DFT results

| crystal | symmetry | system | functional | remark | result | experiment |
|---|---|---|---|---|---|---|
| Al2ScN3 | P3m1 | uniaxial ε_[1-100] = +4.5%, ε⊥ = 0 | GGA-PBEsol | - | hole mass (harmonic mean over directions) 2.603 m_e; energy relative to the unstrained cell 21.02 meV/atom; uniaxial stress, positive in tension 12.54 GPa | - |
| HfZr2SnO8 | C222 | - | GGA-PBE | doubtful | hole mass (harmonic mean over directions) 3.238 m_e | - |
| HfSnSi2O8 | Pm | - | r²SCAN | - | hole mass (harmonic mean over directions) 1.704 m_e | - |
| Au8O3S | P-42m | +1.6% biaxial strain in the (001) plane | PW91 | - | hole mass (harmonic mean over directions) 0.283 m_e | - |
| Pb2SnTiO6 | R3m | -0.8% uniaxial strain parallel to [0001] | GGA-PBE | - | hole mass (harmonic mean over directions) 0.837 m_e; energy relative to the unstrained cell 0.536 meV/atom; uniaxial stress, positive in tension -1.396 GPa | - |
| orthorhombic zinc silicon nitride | Pna21 | at a pressure of 10 GPa | r²SCAN | - | hole mass (harmonic mean over directions) 1.191 m_e | - |
| Sn3S5Se | P3m1 | - | PBE+D3(BJ) | - | hole mass (harmonic mean over directions) 0.551 m_e | - |
| KLaZr2O6 | P4/mmm | - | DFT-LDA | doubtful | hole mass (harmonic mean over directions) 1.514 m_e | - |
| ordered CdSn0.5Ge0.5O3 | R3 | - | GGA-PBE | doubtful | hole mass (harmonic mean over directions) 2.595 m_e | - |
| AlNO4 | P3121 | - | GGA-PBEsol | doubtful | hole mass (harmonic mean over directions) 5.735 m_e | - |
| 3C-SiC | F-43m | +1% biaxial strain in the (001) plane | PBEsol+D3 | - | hole mass (harmonic mean over directions) 0.541 m_e; energy relative to the unstrained cell 2.784 meV/atom; mean in-plane stress, positive in tension 4.199 GPa | unstrained SiC (3C, F-43m): hole mass = 0.45 m_e |
| La4Zr3O12 | R-3 | - | GGA-PBEsol | - | hole mass (harmonic mean over directions) 1.095 m_e | - |
| Pb3HfZr2O9 | Cmmm | - | DFT-LDA | doubtful | hole mass (harmonic mean over directions) 0.488 m_e | - |
| MgZn5O6 | Cm | - | GGA-PBEsol | - | hole mass (harmonic mean over directions) 0.602 m_e | - |
| Al4S3Se3 | P2/m | -1.5% uniaxial strain along [100] | PBEsol+D3(BJ) | doubtful | hole mass (harmonic mean over directions) 0.626 m_e | - |
| ordered Sn0.5Ge0.5Bi2Te4 | - | ultrathin sheet, +1.2% in-plane biaxial strain | GGA-PBEsol | doubtful | hole mass (harmonic mean over directions) 0.569 m_e | - |
| BaTi2SnO6 | P4/mmm | - | SCAN | doubtful | hole mass (harmonic mean over directions) 0.865 m_e | - |
| θ-aluminum oxide | C2/m | -0.8% (001) biaxial strain | GGA-PBEsol | - | hole mass (harmonic mean over directions) 4.172 m_e; energy relative to the unstrained cell 1.478 meV/atom; mean in-plane stress, positive in tension -3.022 GPa | - |
| ordered Cd0.5Zn0.5S0.75Se0.25 | P3m1 | +3.6% uniaxial strain parallel to [1-100] | PBE+D3(BJ) | - | hole mass (harmonic mean over directions) 0.394 m_e; energy relative to the unstrained cell 4.842 meV/atom; uniaxial stress, positive in tension 1.967 GPa | - |
| Ba2SrTi3O9 | Cm | -0.5% (001) biaxial strain | r²SCAN | doubtful | hole mass (harmonic mean over directions) 1.202 m_e | - |
| ordered W0.5Mo0.5O3 | Cmm2 | -3% uniaxial strain parallel to [001] | GGA-PBEsol | - | hole mass (harmonic mean over directions) 1.643 m_e; energy relative to the unstrained cell 3.410 meV/atom; uniaxial stress, positive in tension -2.264 GPa | - |
| Pb2HfTiO6 | Fm-3m | -1% biaxial strain in the (001) plane | mBJ | - | hole mass (harmonic mean over directions) 0.539 m_e | - |
| InGa2BN4 | P3m1 | at a pressure of 12 GPa | rev-vdW-DF2 | - | hole mass (harmonic mean over directions) 0.572 m_e | - |
| ordered Sc0.5Al1.5BN3 | P3m1 | - | GGA-PBE | - | hole mass (harmonic mean over directions) 0.810 m_e | - |